Simulation summary

According to DD-PBE0 on HSE06 geometries, the point defect Sc_Sn in rutile O₂Sn (P4₂/mnm, tetragonal) (charge +1, spin 1, about C2v symmetry, nucleus: Sn with 6 O at 2.06 to 2.08 Å, 3.61 Å from the atom with the most spin, mean of 4 alike) has a Voronoi spin population of the atom of 0.000 electrons. According to DD-PBE0 on HSE06 geometries, the Ga_Hf–Hᵢ center in HfO₄Zr (Pc, monoclinic) (polar orthorhombic phase, Hf and Zr in alternate (001) planes, charge -1, spin 1/2, about C1 symmetry, nucleus: Hf with 7 O at 2.05 to 2.25 Å, 3.39 Å from the atom with the most spin) (remark: this charge is never the stable one; the isotropic part lacks core polarization) has an isotropic hyperfine coupling constant of ¹⁷⁷Hf of 3.02 MHz and a ¹⁷⁷Hf anisotropic hyperfine parameter b (A∥ = a + 2b) of 0.42 MHz. According to LAK on r2SCAN geometries, a Zn atom (bonded to 3 O and 1 H; to 4 O without the defect; 1.73 Å from the defect) at an O vacancy holding one H (charge +1; as H on metal; the missing O was bonded to 2 Ga and 1 Zn; nearest metals Ga at 1.6 Å, Ga at 2.0 Å, Zn at 2.5 Å, Zn at 3.1 Å and Zn at 3.3 Å) in amorphous GaZnO_x (Ga/Zn = 1/1) (remark: such values missed their lab check; a learned potential made the glass) has a QCC C_Q for Zn-67 of -20.5 MHz. At the r2SCAN meta-GGA level, the N_Ge–Oᵢ center in alpha-Ge (at the measured lattice, charge +1, Cs symmetry, local vibrational mode: the 5th highest of 5) shows a mode kinetic energy fraction on the defect N of 0.84, a squared amplitude of the normalized mass-weighted eigenvector on a Ge atom 1.75 Å from the defect O of 0.05, a squared amplitude of the normalized mass-weighted eigenvector on a Ge atom 2.05 Å from the defect N of 0.04 and a tilt of the defect N atom's oscillation direction away from ⟨110⟩ of 0 deg. According to rev-vdW-DF2, the band of the symmetric N-H stretch of weakly hydrogen-bonded NH2 bonded to Hf and Si (one mode per cell) at the reacting site before the step N-HfCl3* + N2H4 → N-HfCl2(NHNH2)* + HCl (earlier: HfCl4 binds at N-H and loses Cl as HCl) on β-Si3N4(0001) with 6.0 NH2 and 6.0 NH per nm² (1.5 nm² cell) (remark: such values missed their lab check in r2SCAN+rVV10) has a vibrational frequency in the harmonic approximation of 3349 cm⁻¹. According to RPBE//r2SCAN+rVV10, the reaction 1/2 I2(g) → I(surface) on initially bare Al(100), after adsorbing 0.8 I per nm² (1.27 nm² cell) (remark: r2SCAN+rVV10 missed its lab check) has a mean ΔE_rxn from zero up to this coverage of -0.99 eV. At the BEEF-vdW on rev-vdW-DF2 geometries level, an ordered monolayer of the thiol C4H10S (R-SH → RS* + ½ H2, R = butyl) on clean Pd(111) (packing density 5.09 molecules/nm², 1 per supercell) (remark: not checked against measurements; r2SCAN+rVV10's magnetism here may be an artefact) shows a reaction energy per molecule relative to the uncoated surface and gas-phase molecules (negative = favorable) of -1.14 eV and a substrate workfunction (WF) before SAM deposition of 5.48 eV. According to DD-PBE0 on HSE06 geometries, the point defect As_Ga in β-Ga₂O₃ (C2/m, monoclinic) (charge +1, spin 1/2, on the Ga site with 4 O at a mean 1.84 Å, about Cs symmetry, nucleus: Ga with 6 O at 1.93 to 2.07 Å, 3.35 Å from the atom with the most spin, mean of 2 alike) (remark: this charge is never the stable one; the isotropic part lacks core polarization) has an isotropic hyperfine parameter a(⁶⁹Ga) of 35.4 MHz and an anisotropic part (A∥ − a_iso)/2 of the ⁶⁹Ga hyperfine interaction of 2.76 MHz. At the r2SCAN+rVV10 level, one Cl atom on freestanding graphene bearing a divacancy whose 4 pore-rim carbon atoms have been exchanged for O (position: landing site) shows a highest harmonic vibrational frequency of the guest (sheet fixed) of 187 cm⁻¹, a 2nd highest harmonic wavenumber of the guest with the sheet frozen of 122 cm⁻¹ and a 3rd highest harmonic vibrational frequency of the guest (sheet fixed) of 114 cm⁻¹. At the r2SCAN on HSE06 geometries level, Al on Hf's site next to a vacancy of O in HfO2 (Pca21) (charge +2, spin 1/2, on the O site with 4 Hf at a mean 2.18 Å, about C1 symmetry, nucleus: Hf with 6 O at 2.00 to 2.20 Å, 3.24 Å from the atom with the most spin) (remark: the electron may be partly the host's own; the isotropic part lacks core polarization) shows an isotropic hyperfine coupling constant of ¹⁷⁷Hf of -3.95 MHz and a ¹⁷⁷Hf anisotropic hyperfine parameter b (A∥ = a + 2b) of -0.19 MHz. According to LAK on r2SCAN geometries, a Zn atom (bonded to 4 O; 3.79 Å from the defect) at interstitial H (charge -1; as H on metal; nearest metals Zn at 1.6 Å, Zn at 1.6 Å, Ga at 3.0 Å, Zn at 3.5 Å and Zn at 3.6 Å) in amorphous GaZnO_x (Ga/Zn = 1/2) (remark: such values missed their lab check; a learned potential made the glass; usually not the lowest form at this charge; includes a lasting rearrangement of the glass) has a QCC C_Q for Zn-67 of 23.1 MHz. According to TASK on r2SCAN geometries, cerium-doped α-Ga₂O₃ (R-3c), 6.25% Ga-site substitution, 2.6×10²¹ cm⁻³ (without spin-orbit coupling, periodic arrangement of neutral dopant atoms, undoped bulk r2SCAN cell dimensions) (remark: not checked against measurements; dopant states pin the Fermi level, so the carrier count is an estimate; the valence band edge is ill-defined) has a mean energy of the second-lowest majority-spin Ce f level in the conduction band (above the valence band edge) of 6.16 eV, a bottom of the second-lowest majority-spin Ce f level in the conduction band (above the valence band edge) of 5.80 eV, a top of the second-lowest majority-spin Ce f level in the conduction band (above the valence band edge) of 6.37 eV, a filling of the second-lowest majority-spin Ce f level in the conduction band of 0.0 % and a share on Ce of the second-lowest majority-spin Ce f level in the conduction band of 94 %. According to r2SCAN meta-GGA, a Si dangling bond (backed by three Si, a centre of the Pb family) with added NH2 near the interface of Si4O5N2 on Si(001) (0.9 Å into the Si from interface 1) (remark: one site in one model; shallow levels aren't counted; a lower structure may be missing) has a defect charge stable across the Si bandgap of 0.00 e. According to LAK ΔSCF on r2SCAN geometries, an O atom (neighbours In at 2.08 Å (which has 4 O), In at 2.23 Å (5 O), In at 2.24 Å (6 O); 3.19 Å from the defect) at interstitial H (charge -1; as H on metal; nearest metals In at 1.8 Å, In at 2.0 Å, In at 2.1 Å, Ga at 3.2 Å and In at 3.5 Å) in amorphous InGaO_x (In/Ga = 2/1) (remark: not checked against measurements; a learned potential made the glass; usually not the lowest form at this charge; without the cell's charged background, about 0.2 eV higher per unit of positive charge) has an O 1s core-level shift (CLS) from the mean O binding energy in the pristine film of -0.07 eV. According to DD-PBE0 on HSE06 geometries, the Hf_Zr–Ti_Zr center in baddeleyite (O₂Zr) (charge -1, spin 1/2, about C1 symmetry, nucleus: Ti with 7 O at 2.03 to 2.34 Å, part of the defect and with the most spin) (remark: not checked against measurements) has a C_Q(⁴⁷Ti) of 62.1 MHz. According to HSE06 hybrid DFT, Hf on In's site near the interface of amorphous HfO2 on amorphous In2O3 (4.1 Å into the amorphous In2O3 from interface 1, at a site bonded to 6 O) (remark: one site in one model; shallow levels aren't counted) has a stable defect charge from VBM to CBM of amorphous In₂O₃ of 1 e. According to HSE06+D3(BJ), a near-interface hydrogen interstitial in a-SiO₂/ML-MoS₂ (0.4 Å on the monolayer MoS₂ side of interface 1, bonded to 1 oxygen at charge +1 but to 1 sulfur at charge -1) (remark: one site in one model; a metastable level; includes a wider rearrangement of the stack; its depth differs with its charge; this method missed its lab check; includes rebonding) has a vertical level for charge 0 → +1 above the VBM of monolayer MoS₂ of 0.58 eV, an ionic relaxation energy in charge state +1 after a vertical transition from charge state 0 of 1.24 eV and a ΔQ = (Σ m_i ΔR_i²)^½ between charge states +1 and 0 of 5.1 amu^½ Å. At the HSE06 hybrid DFT level, an O vacancy with added N near the interface of amorphous ZrO2 on amorphous SiO2 (0.3 Å into the amorphous ZrO2 from interface 1) (remark: one site in one model) shows a total spin magnetisation in charge state 0 of 1 μB, a shortest interatomic distance from the N atom to a bonded neighbour, Si, charge state 0 of 1.719 Å, an intrinsic atomic orbital (IAO) partial charge of N in charge state 0 of -0.78 e and a Hirshfeld spin population of the most spin-polarized atom, N, charge state 0 of 0.76 μB. At the r2SCAN+rVV10 level, a bilayer of GaSe-type GaInS2 (S-In-Ga-S from the bottom) on HfSe2 in AbC CaaC stacking (atomic planes listed from the bottom, A/B/C for anions, layers strained to share one in-plane unit cell) (remark: not checked against measurements) shows an energy relative to AbC AbbA stacking of 73.74 meV per unit cell, a vertical separation between the closest atomic planes of neighboring layers of 3.721 Å and a potential step ΔV (upper minus lower vacuum) of 424.7 mV. According to r2SCAN + transition-state theory, amorphous indium gallium zinc oxide (In:Ga:Zn = 2:1:1 in atomic ratio) with interstitial oxygen (averaged across sites) (remark: a learned potential made the glass; not checked against measurements; it may sooner change its charge at most sites; a lower hop is often missed) has a log10 of the lowest-barrier hop rate per second, charge 0, O-O bond passing to another pair of O, at 100 °C of -1.0, a log10 of the lowest-barrier hop rate per second, charge 0, O-O bond passing to another pair of O, at 250 °C of 3.0 and a log10 of the lowest-barrier hop rate per second, charge 0, O-O bond passing to another pair of O, at 400 °C of 5.2. At the G0W0@ωB97X-D3(BJ)//ωB97X-D3(BJ) level, gaseous OsOCl3 (name: trichlorooxoosmium) (remark: not checked against measurements) shows a binding energy of the occupied level numbered 7 from the HOMO, degenerate sets counted once of 13.4 eV, a binding energy of the occupied level numbered 8 from the HOMO, degenerate sets counted once of 14.0 eV, a binding energy of the occupied level numbered 9 from the HOMO, degenerate sets counted once of 14.3 eV, a binding energy of the occupied level numbered 10 from the HOMO, degenerate sets counted once of 14.5 eV, a binding energy of the occupied level numbered 11 from the HOMO, degenerate sets counted once of 14.8 eV and a binding energy of the occupied level numbered 12 from the HOMO, degenerate sets counted once of 15.0 eV. At the HSE06 on r2SCAN+rVV10 geometries level, Mg/Hf co-substituted wurtzite AlN with cation-site fractions of 8.33% Mg and 8.33% Hf ((0001) epitaxial film, biaxial strain of 0%, alloy modelled by one Al₄₀Mg₄Hf₄N₄₈ SQS, spatially uniform P reversal passing through hexagonal BN-like layers) (remark: not checked against measurements) shows a switching barrier E_b of 322.4 meV per formula unit. At the LAK on r2SCAN geometries level, an O atom (bonded to 2 Ga and 1 Zn; 3.65 Å from the defect) at interstitial H (charge +1; as a hydroxyl; nearest metals Ga at 2.3 Å, Ga at 2.4 Å, Ga at 2.6 Å, Zn at 2.6 Å and Zn at 3.0 Å) in amorphous GaZnO_x (Ga/Zn = 2/1) (remark: such values missed their lab check; a learned potential made the glass) shows a ¹⁷O quadrupole coupling C_Q (eQV_zz/h) of 4.20 MHz. At the optB88-vdW//rev-vdW-DF2 level, the reaction Mo((CH3)3CN)2Cl2* → Mo((CH3)3CN)Cl2* + (CH3)3CN* on Mo(110) precovered with 9.1 CO per nm² (lateral cell area: 1.75 nm²) (remark: the same calculation in rev-vdW-DF2 missed its lab check on clean surfaces' barriers; the barrier may be far too high, as the path may not begin at the reactant's lowest pose; the surface itself rearranges; the layer rearranges into a higher form than its reference, and a lower one may exist; the clean surface was searched harder than the layer; only an estimate, as no saddle converged) shows a coverage-induced shift of the transition-state energy from its clean-surface value, both relative to the gas phase of 4.14 eV. At the PBEsol ΔSCF on r2SCAN+rVV10 geometries level, a C atom (bonded to H, 2 C and Hf) of intact adsorbed HfCp(NMe2)3 on bare CoSi2(111), ending in a Si-Co-Si trilayer (coverage 0.91 per nm²) (remark: not checked against measurements; partly dissociated, with a bond stretched by over 18%; the hole is probably overscreened in this small cell; a charge-transfer final state, so the main line may lie higher) shows a core-level C 1s binding-energy shift (relative to C bonded to H, 2 C and Hf in gaseous HfCp(NMe2)3, after adding the adsorbate-free surface's work function) of -0.61 eV. According to harmonic transition-state theory on RPBE//rev-vdW-DF2, cyclo[C(CH₂CH₃)(SiCl₃)CHCHCHCH]* → cyclo[C(CH₂CH₃)(SiCl₂)CHCHCHCH]* + Cl* on the Ni/Si-terminated NiSi(010) surface (axes b < a < c) (remark: may include a sideways shift of the top layer, which this method favours) has a log10 k_f(200 °C) in s⁻¹ of -4.3, a log10 k_f(300 °C) in s⁻¹ of -1.3, a log10 k_f(400 °C) in s⁻¹ of 0.9, a log10 of the reverse rate constant in s⁻¹ at 300 °C, per site at unit coverages of -9.7 and a log₁₀ of the surface reaction probability per collision from the gas phase at 300 °C of -17.9. According to DD-PBE0 on HSE06 geometries, the Hf_Si–Hf_Si center in quartz (O₂Si) (P3₂21, trigonal) (charge -1, spin 1/2, about C1 symmetry, nucleus: O with 2 Si at 1.61 to 1.62 Å, 3.57 Å from the atom with the most spin) has an isotropic ¹⁷O hyperfine constant A_iso of -15.4 MHz, a ¹⁷O anisotropic hfi parameter (A∥ − a)/2 of -1.24 MHz, a ¹⁷O nuclear quadrupole coupling e²Qq/h of -5.35 MHz and a Voronoi spin population of the atom of 0.032 electrons. According to rev-vdW-DF2, Si-terminated tetragonal WSi₂(112) with 9.6 O per nm² preadsorbed plus a further adsorbed O atom (lateral cell area: 1.24 nm²) (remark: the surface itself rearranges; the layer rearranges into a lower form than its reference; the layer has a lower arrangement that the search missed; the search may have missed a lower arrangement of the layer; may include a further rebuilding of the surface) has a q_Bader(ads) of -1.56 e, a work-function difference between the surface with and without the adsorbate of 0.07 eV and an ω_max of the adsorbate (harmonic) of 610 cm⁻¹. At the rev-vdW-DF2 on r2SCAN+rVV10 geometries level, the reaction Si-O + HBr → Si-Br + H-O of one molecule with one Si-O bond in non-crystalline MgSiO₃ (for one 1.64 Å Si–O bond chosen for a low-energy transition state, attacked Si bonded to 4 O, leaving O bonded to 1 Si and 2 Mg at 116° and 134° to that bond) (remark: barely checked against measurements; a learned potential made the glass; other bonds change too; probably about 0.2 eV too low, to judge by coupled cluster on molecules; the search is unsure in glasses with a metal; the highest of 2 saddles; a higher saddle may lie on the way) shows an E_TS (vs. free gas + empty glass) of 1.21 eV. At the RPBE on rescaled rev-vdW-DF2 geometries level, stepped Ru(10-15) with one Ru atom at a depth of 2.3 Å replaced by Mn (remark: the same calculation in rev-vdW-DF2 missed its lab check on pure metals; its moment differs between functionals, so its structure may too) shows a substitution energy relative to an isolated Mn atom and bulk Ru of -3.46 eV and an energy of segregation from the corresponding site 3.9 Å deep to this site (negative if favorable) of -0.22 eV. At the r2SCAN meta-GGA level, vacancy-assisted Y migration in RuTi (Pm-3m, cubic) (substituting for Ti, as a complex with a vacant Ti site) shows a net Bader charge of the Y atom in the transition state of 1.46 e, a transition-state yttrium magnetic moment of 0 μB, a saddle-point relaxation volume of 8.7 Å³, a nearest yttrium-ruthenium distance at the transition state of 2.72 Å and a nearest yttrium-titanium distance at the transition state of 3.11 Å. According to r2SCAN meta-GGA, vacancy-assisted vanadium migration in AlSc (Pm-3m, cubic) (substituting for Al, as a complex with a vacant Al site) has a vanadium Bader net charge in the minimum-energy state of -0.45 e, a m_V, lowest-energy state of 2.43 μB, a ΔV_rel (ground state) of -1.6 Å³, a shortest V-Sc distance in the lowest-energy state of 2.90 Å and a shortest V-Al distance in the lowest-energy state of 3.29 Å.